Calculated properties

According to LDA, Ti2Se (space group P63/mmc) has a D(E) averaged from about 0.2 eV below to about 0.2 eV above EF of 0.587 states/eV per atom. At the PBEsol level, SrMg₂InGe (space group No. 107) shows a D(E) averaged from about 0.2 eV below to about 0.2 eV above EF of 0.277 states/eV per atom. According to WC, Y8Ni (space group P-62m) has a D(E) averaged from about 0.2 eV below to about 0.2 eV above EF of 1.275 states/eV per atom. At the HSE06 level, CrZrNbN₃ (space group No. 107) shows a D(E) averaged from about 0.2 eV below to about 0.2 eV above EF of 0.261 states/eV per atom, a spin polarisation near the Fermi level of -4.35 % and a maximum local spin moment of 2.852 μ_B. According to r2SCAN, RuPd₂NiSi₄ (space group No. 6) (under uniaxial strain of +1% in the [010] direction) has a D(E) averaged from about 0.2 eV below to about 0.2 eV above EF of 0.228 states/eV per atom, a strain energy per atom of 0.549 meV per atom and a uniaxial stress σ (positive in tension) of 1.169 GPa. At the PBEsol+SOC level, U₂N₂Te (space group No. 164) (remark: doubtful) shows a D(E) averaged from about 0.2 eV below to about 0.2 eV above EF of 1.730 states/eV per atom, a maximum local spin moment of 1.132 μ_B and a largest magnitude of the atomic orbital moment μL of 1.669 μ_B. At the HISS level, CaIrO₃ (space group No. 182) (+0.5% isotropic strain within the (0001) plane) shows a D(E) averaged from about 0.2 eV below to about 0.2 eV above EF of 0.373 states/eV per atom, a strain energy per atom of 0.456 meV per atom and a mean biaxial stress (tension positive) of 1.060 GPa. According to r2SCAN, Sc₂TiAs₃ (space group No. 164) has a D(E) averaged from about 0.2 eV below to about 0.2 eV above EF of 0.403 states/eV per atom. According to SCAN, CdPt₄PdSb (space group No. 123) has a D(E) averaged from about 0.2 eV below to about 0.2 eV above EF of 0.370 states/eV per atom. At the HSE06 level, Ta₂Pd₃Au₄ (space group No. 12) shows a D(E) averaged from about 0.2 eV below to about 0.2 eV above EF of 0.302 states/eV per atom. According to WC, ScP (space group No. 194) has a D(E) averaged from about 0.2 eV below to about 0.2 eV above EF of 0.169 states/eV per atom and a ⟨vF⟩ of 4.815 10⁵ m/s. According to SCAN, Pd₃Pb₄ (space group No. 166) (at the lattice parameters of Pd₃Sn₄) has a D(E) averaged from about 0.2 eV below to about 0.2 eV above EF of 0.368 states/eV per atom. According to r²SCAN+rVV10, Sc₅HfAg₄ (space group No. 123) has a D(E) averaged from about 0.2 eV below to about 0.2 eV above EF of 0.809 states/eV per atom. According to PBEsol, PdCuSn₄ (space group No. 123) (under uniaxial strain of -0.75% in the [001] direction) has a D(E) averaged from about 0.2 eV below to about 0.2 eV above EF of 0.346 states/eV per atom, a strain energy per atom of 0.377 meV per atom and a uniaxial stress σ (positive in tension) of -0.611 GPa. At the vdW-DF3-opt2 level, TiS (space group No. 187) (at 8 GPa) shows a D(E) averaged from about 0.2 eV below to about 0.2 eV above EF of 0.172 states/eV per atom and a ⟨vF⟩ of 2.267 10⁵ m/s. At the v2-sregTM level, PuGa (space group I4/mmm) shows a D(E) averaged from about 0.2 eV below to about 0.2 eV above EF of 1.645 states/eV per atom, a spin polarisation near the Fermi level of 76.64 % and a maximum local spin moment of 5.285 μ_B.